Computed values

SrCuS2 (P4/nmm) | r²SCAN | Drude plasma frequency 3.45 eV | RMS Fermi velocity 5.48 ×10⁵ m/s | ρ·λ 25.2 ×10⁻¹⁶ Ω m² | plasma frequency along the direction where it is lowest 0.91 eV | highest plasma frequency ω<sub>p</sub> in any direction 4.18 eV | resistivity–mean free path product along the best axis 17.8 ×10⁻¹⁶ Ω m²
InRu<sub>4</sub>Zr<sub>3</sub> (R-3m) | r²SCAN | Drude plasma frequency 4.04 eV | RMS Fermi velocity 4.78 ×10⁵ m/s | ρ·λ 16.2 ×10⁻¹⁶ Ω m² | plasma frequency along the direction where it is lowest 3.94 eV | highest plasma frequency ω<sub>p</sub> in any direction 4.23 eV | resistivity–mean free path product along the best axis 14.6 ×10⁻¹⁶ Ω m²
Y<sub>2</sub>Ca<sub>3</sub>Sb<sub>3</sub>O<sub>14</sub> (C2/m) | r²SCAN | Drude plasma frequency 0.50 eV | RMS Fermi velocity 0.91 ×10⁵ m/s | ρ·λ 193 ×10⁻¹⁶ Ω m² | plasma frequency along the direction where it is lowest 0.29 eV | highest plasma frequency ω<sub>p</sub> in any direction 0.68 eV | resistivity–mean free path product along the best axis 112 ×10⁻¹⁶ Ω m²
Pd<sub>9</sub>CrTi<sub>2</sub> (P4/mmm) | r²SCAN | Drude plasma frequency 2.77 eV | RMS Fermi velocity 2.54 ×10⁵ m/s | ρ·λ 19.3 ×10⁻¹⁶ Ω m² | plasma frequency along the direction where it is lowest 1.95 eV | highest plasma frequency ω<sub>p</sub> in any direction 3.11 eV | resistivity–mean free path product along the best axis 15.4 ×10⁻¹⁶ Ω m²
Ca3YPt8 (R3m) | r²SCAN | Drude plasma frequency 4.52 eV | RMS Fermi velocity 3.97 ×10⁵ m/s | ρ·λ 10.6 ×10⁻¹⁶ Ω m² | plasma frequency along the direction where it is lowest 4.48 eV | highest plasma frequency ω<sub>p</sub> in any direction 4.60 eV | resistivity–mean free path product along the best axis 10.2 ×10⁻¹⁶ Ω m²
V<sub>2</sub>NiSe<sub>4</sub> (C2/m) | r²SCAN | Drude plasma frequency 0.23 eV | RMS Fermi velocity 0.90 ×10⁵ m/s | ρ·λ 887 ×10⁻¹⁶ Ω m² | plasma frequency along the direction where it is lowest 0.20 eV | highest plasma frequency ω<sub>p</sub> in any direction 0.27 eV | resistivity–mean free path product along the best axis 682 ×10⁻¹⁶ Ω m²
Ni<sub>2</sub>Mg<sub>3</sub>Ge<sub>3</sub> (Cmcm) | r²SCAN | Drude plasma frequency 4.55 eV | RMS Fermi velocity 6.21 ×10⁵ m/s | ρ·λ 15.6 ×10⁻¹⁶ Ω m² | plasma frequency along the direction where it is lowest 3.81 eV | highest plasma frequency ω<sub>p</sub> in any direction 5.66 eV | resistivity–mean free path product along the best axis 10.8 ×10⁻¹⁶ Ω m²
PdMoTa<sub>2</sub> (P4/mmm) | r²SCAN | Drude plasma frequency 5.38 eV | RMS Fermi velocity 4.83 ×10⁵ m/s | ρ·λ 8.67 ×10⁻¹⁶ Ω m² | plasma frequency along the direction where it is lowest 5.08 eV | highest plasma frequency ω<sub>p</sub> in any direction 5.93 eV | resistivity–mean free path product along the best axis 7.71 ×10⁻¹⁶ Ω m²
Zr4Rh7Si6 (Im-3m) | r²SCAN | Drude plasma frequency 2.05 eV | RMS Fermi velocity 2.78 ×10⁵ m/s | ρ·λ 34.7 ×10⁻¹⁶ Ω m²
Sb<sub>4</sub>PTe<sub>7</sub> (P-3m1) | r2SCAN+rVV10 | Drude plasma frequency 2.00 eV | RMS Fermi velocity 3.56 ×10⁵ m/s | ρ·λ 49.2 ×10⁻¹⁶ Ω m² | plasma frequency along the direction where it is lowest 1.29 eV | highest plasma frequency ω<sub>p</sub> in any direction 2.27 eV | resistivity–mean free path product along the best axis 40.5 ×10⁻¹⁶ Ω m²
AlAu<sub>5</sub>Ag (P4/mmm) | r²SCAN | Drude plasma frequency 7.26 eV | RMS Fermi velocity 11.6 ×10⁵ m/s | ρ·λ 11.3 ×10⁻¹⁶ Ω m² | plasma frequency along the direction where it is lowest 7.23 eV | highest plasma frequency ω<sub>p</sub> in any direction 7.30 eV | resistivity–mean free path product along the best axis 11.3 ×10⁻¹⁶ Ω m²
Au<sub>4</sub>Cu<sub>3</sub>Ni<sub>2</sub> (C2/m) | r²SCAN | Drude plasma frequency 5.92 eV | RMS Fermi velocity 6.51 ×10⁵ m/s | ρ·λ 9.47 ×10⁻¹⁶ Ω m² | plasma frequency along the direction where it is lowest 5.83 eV | highest plasma frequency ω<sub>p</sub> in any direction 6.01 eV | resistivity–mean free path product along the best axis 9.28 ×10⁻¹⁶ Ω m²